Calculated properties

Crystal & Space group & Theory & Theoretical direct band gap [eV] \\
\hline
C4H10Se & P1 & DFT (LDA) & 3.378 \\